Calculated properties

Mg3Hg2Se5 (space group I-4m2) / ensemble Monte Carlo (on r2SCAN's valleys corrected by HSE06) / fall of the electrons' velocity between the field of its maximum and twice that field: 24 % / maximum drift velocity of electrons: 1.57 10⁷ cm/s / field at which electrons reach 90% of their maximum velocity: 35 kV/cm / electron mobility along the field by Monte Carlo: 510 cm²/(V s) / field at the electrons' peak velocity: 49 kV/cm / mean energy of electrons at 100 kV/cm: 0.724 eV
α-tin monoselenide (space group Pnma, no. 62) / ensemble Monte Carlo (on r2SCAN's valleys corrected by HSE06) (remark: with couplings borrowed from higher states) / fall of the electrons' velocity between the field of its maximum and twice that field: 13 % / maximum drift velocity of electrons: 0.60 10⁷ cm/s / field at which electrons reach 90% of their maximum velocity: 45 kV/cm / electron mobility along the field by Monte Carlo: 150 cm²/(V s) / mean energy of electrons at 100 kV/cm: 0.471 eV / mean velocity of electrons over their first 50 nm at 100 kV/cm: 0.97 10⁷ cm/s
ordered InAs₀.₅P₀.₅ (space group P4̄m2, no. 115) / ensemble Monte Carlo (on r2SCAN's valleys corrected by HSE06) / fall of the electrons' velocity between the field of its maximum and twice that field: 31 % / maximum drift velocity of electrons: 2.86 10⁷ cm/s / field at which electrons reach 90% of their maximum velocity: 4.2 kV/cm / electron mobility along the field by Monte Carlo: 9900 cm²/(V s) / field at the electrons' peak velocity: 6.1 kV/cm / mean velocity of electrons over their first 50 nm at 100 kV/cm: 6.09 10⁷ cm/s
ordered Mg₀.₅Hg₀.₅Se (space group P4̄m2, no. 115) / ensemble Monte Carlo (on r2SCAN's valleys corrected by HSE06) / fall of the electrons' velocity between the field of its maximum and twice that field: 26 % / maximum drift velocity of electrons: 1.67 10⁷ cm/s / field at which electrons reach 90% of their maximum velocity: 27 kV/cm / electron mobility along the field by Monte Carlo: 550 cm²/(V s) / field at the electrons' peak velocity: 35 kV/cm / mean energy of electrons at 100 kV/cm: 1.056 eV
Mg₂CdTe₃ (space group Cc, no. 9) / ensemble Monte Carlo (on r2SCAN's valleys corrected by HSE06) / fall of the electrons' velocity between the field of its maximum and twice that field: 36 % / maximum drift velocity of electrons: 1.43 10⁷ cm/s / field at which electrons reach 90% of their maximum velocity: 29 kV/cm / electron mobility along the field by Monte Carlo: 540 cm²/(V s) / field at the electrons' peak velocity: 37 kV/cm / mean energy of electrons at 100 kV/cm: 0.628 eV
CuGaSnSe4 (space group I-4) / ensemble Monte Carlo (on r2SCAN's valleys corrected by HSE06) / fall of the electrons' velocity between the field of its maximum and twice that field: 26 % / maximum drift velocity of electrons: 1.19 10⁷ cm/s / field at which electrons reach 90% of their maximum velocity: 14 kV/cm / electron mobility along the field by Monte Carlo: 980 cm²/(V s) / field at the electrons' peak velocity: 20 kV/cm / mean energy of electrons at 100 kV/cm: 0.400 eV
Cu₂MgSiTe₄ (space group I4̄2m, no. 121) / ensemble Monte Carlo (on r2SCAN's valleys corrected by HSE06) / fall of the electrons' velocity between the field of its maximum and twice that field: 16 % / maximum drift velocity of electrons: 0.63 10⁷ cm/s / field at which electrons reach 90% of their maximum velocity: 22 kV/cm / electron mobility along the field by Monte Carlo: 420 cm²/(V s) / mean energy of electrons at 20 kV/cm: 0.067 eV / mean velocity of electrons over their first 50 nm at 20 kV/cm: 0.50 10⁷ cm/s
ZnAl2S4 (space group Fd-3m) / ensemble Monte Carlo (on r2SCAN's valleys corrected by HSE06) / fall of the electrons' velocity between the field of its maximum and twice that field: 23 % / maximum drift velocity of electrons: 1.39 10⁷ cm/s / field at which electrons reach 90% of their maximum velocity: 190 kV/cm / electron mobility along the field by Monte Carlo: 160 cm²/(V s) / field at the electrons' peak velocity: 270 kV/cm / mean energy of electrons at 100 kV/cm: 0.060 eV
chalcopyrite copper gallium sulfide (space group I4̄2d, no. 122) / ensemble Monte Carlo (on r2SCAN's valleys corrected by HSE06) / fall of the electrons' velocity between the field of its maximum and twice that field: 30 % / maximum drift velocity of electrons: 1.74 10⁷ cm/s / field at which electrons reach 90% of their maximum velocity: 27 kV/cm / electron mobility along the field by Monte Carlo: 1000 cm²/(V s) / field at the electrons' peak velocity: 38 kV/cm / mean energy of electrons at 100 kV/cm: 0.635 eV
Cu₂AlBS₄ (space group I4̄, no. 82) / ensemble Monte Carlo (on r2SCAN's valleys corrected by HSE06) / fall of the electrons' velocity between the field of its maximum and twice that field: 20 % / maximum drift velocity of electrons: 1.31 10⁷ cm/s / field at which electrons reach 90% of their maximum velocity: 51 kV/cm / electron mobility along the field by Monte Carlo: 500 cm²/(V s) / field at the electrons' peak velocity: 79 kV/cm / mean energy of electrons at 100 kV/cm: 0.187 eV
Li₂TiN₂ (space group P3̄m1, no. 164) / ensemble Monte Carlo (on r2SCAN's valleys corrected by HSE06) (remark: with imaginary phonons left out) / fall of the electrons' velocity between the field of its maximum and twice that field: 13 % / maximum drift velocity of electrons: 1.31 10⁷ cm/s / field at which electrons reach 90% of their maximum velocity: 590 kV/cm / electron mobility along the field by Monte Carlo: 77 cm²/(V s) / mean energy of electrons at 100 kV/cm: 0.048 eV / mean velocity of electrons over their first 50 nm at 100 kV/cm: 0.52 10⁷ cm/s
lithium metathioborate (space group I4̄2d, no. 122) / ensemble Monte Carlo (on r2SCAN's valleys corrected by HSE06) / fall of the electrons' velocity between the field of its maximum and twice that field: 23 % / maximum drift velocity of electrons: 2.03 10⁷ cm/s / field at which electrons reach 90% of their maximum velocity: 130 kV/cm / electron mobility along the field by Monte Carlo: 380 cm²/(V s) / field at the electrons' peak velocity: 180 kV/cm / mean energy of electrons at 100 kV/cm: 0.092 eV